Simulation summary

* the transition state of the gas-phase oxidative addition RuCl2(CO)2 + HI → RuHCl2I(CO)2, singlet path, step 1 of 2: ωB97X-D3(BJ) r(I–H) of the scissile bond 1.64 Å, I-H Mayer bond order (bond broken by the reaction) 0.84, Ru-I internuclear distance for the bond formed in going from reactants to products 2.78 Å, Mayer bond order (MBO) of the Ru–I bond created during the reaction 0.57, Ru-H internuclear distance for the bond formed in going from reactants to products 2.25 Å, Mayer bond order (MBO) of the Ru–H bond created during the reaction 0.12